r2SCAN predicts that O2Pb in I41/amd, no. 141 (at T = 300 K) has a median speed (heat carriers along the best direction) of 1.7 km/s and a median lifetime (heat carriers along the best direction) of 5.2 ps.
r2SCAN predicts that K2O7Si2Sn2 in P-3m1, no. 164 (at T = 600 K) has a median speed (heat carriers along the worst direction) of 2.1 km/s and a median lifetime (heat carriers along the worst direction) of 3.5 ps.
r2SCAN predicts that alpha-B3NdO6 (at T = 600 K) has a median speed (heat carriers along the best direction) of 3.1 km/s and a median lifetime (heat carriers along the best direction) of 0.60 ps.
r2SCAN+rVV10 gives CaAl2Te4 in P4/nbm (at 600 K) a median speed (heat carriers along the worst direction) of 1.4 km/s and a median lifetime (heat carriers along the worst direction) of 5.0 ps.